| crystal | space group | system | method | remark | result |
|---|---|---|---|---|---|
| a-InZnO (In:Zn = 2:1) | - | O atom (bonded to 3 In and 1 Zn; 3.70 Å from the defect) at interstitial H (charge +1; as a hydroxyl; nearest metals Zn at 2.4 Å, Zn at 2.5 Å, Zn at 2.5 Å, In at 2.8 Å and Zn at 2.9 Å) | r²SCAN | such values missed their lab check; a learned potential made the glass; the sign means little, as η is near 1 | C_Q(¹⁷O) 3.03 MHz; asymmetry η_Q of the quadrupole coupling tensor 1 |
| a-InGaO (In:Ga = 1:2) | - | O atom (bonded to 1 In and 3 Ga; 3.48 Å from the defect) at an O vacancy (charge +2; the missing O was bonded to 1 In and 2 Ga; nearest metals Ga at 1.7 Å, Ga at 2.0 Å, In at 2.5 Å, Ga at 3.0 Å and Ga at 3.0 Å) | LAK on r2SCAN geometries | such values missed their lab check; a learned potential made the glass | C_Q(¹⁷O) 1.51 MHz |
| a-In–Ga–Zn–O with cation ratio In:Ga:Zn = 1:1:2 | - | Zn atom (bonded to 4 O at 1.95 to 2.07 Å), defect-free, quenched sample 8 | HSE06 on r2SCAN geometries | such values missed their lab check; a learned potential made the glass | C_Q (e²qQ/h) of ⁶⁷Zn -21.1 MHz |
| HfO2 | Pca21, #29 | oxygen interstitial paired with an oxygen interstitial, charge +1, spin 1/2, about C1 symmetry, nucleus: O with 1 O at 1.43 Å and 2 Hf at 2.07 to 2.11 Å, part of the defect, 2.54 Å from the atom with the most spin | PBEsol on HSE06 geometries | this charge is never the stable one; the electron may be partly the host's own | isotropic ¹⁷O hyperfine constant A_iso -1.99 MHz; ¹⁷O anisotropic HFCC A_aniso (A∥ = A_iso + 2A_aniso) -11.4 MHz; ¹⁷O quadrupolar coupling constant C_Q -16.6 MHz; spin-up minus spin-down electron count in the atom's Voronoi cell 0.062 electrons |
| amorphous In-Ga oxide (In:Ga = 2:1) | - | O atom (bonded to 2 In and 1 Ga; 3.52 Å from the defect) at an O vacancy holding one H (charge +1; as H on metal; the missing O was bonded to 4 In; nearest metals In at 2.1 Å, In at 2.1 Å, In at 2.4 Å, In at 2.5 Å and Ga at 3.4 Å) | r²SCAN | not checked against measurements; a learned potential made the glass; without the cell's charged background, about 0.2 eV higher per unit of positive charge; with the core hole its sign may differ | ΔE_B(O 1s, initial state) with respect to the pristine-film O average -0.18 eV; initial-state O 1s core-level binding energy shift relative to the same atom in the defect-free structure 0.10 eV |
| a-In–Ga–Zn–O with cation ratio In:Ga:Zn = 5:1:6 | - | O atom (bonded to 2 In and 2 Zn; 2.63 Å from the defect) at interstitial H (charge -1; as H on metal; nearest metals Zn at 1.7 Å, In at 1.9 Å, Zn at 2.2 Å, Zn at 3.3 Å and Zn at 3.3 Å) | r²SCAN | such values missed their lab check; a learned potential made the glass; usually not the lowest form at this charge | C_Q(¹⁷O) 2.09 MHz; asymmetry η_Q of the quadrupole coupling tensor 0.85 |
| interstitial oxygen in amorphous indium gallium zinc oxide (In:Ga:Zn = 5:1:3) | - | at a site where it rests at charge 0 as a peroxide ion, with O bonded to Zn at 2.03 Å, In at 2.18 Å, In at 2.65 Å, and O bonded to In at 2.10 Å, In at 2.16 Å | HISS | a learned potential made the glass; not checked against measurements, and a related check on crystals missed; a single hole may be bound too weakly; one site in one model | effective U of the defect -0.44 eV |
| clean RuAl(110) surface | - | ordered monolayer of the thiol C6HF5S (R-SH → RS* + ½ H2, R = pentafluorophenyl), 3.19 molecules per nm², 2 per cell | optB88-vdW on rev-vdW-DF2 geometries | not checked against measurements; r2SCAN+rVV10's magnetism here may be an artefact | monolayer formation energy per molecule from the uncoated substrate and the vapor (negative values favorable) -2.34 eV |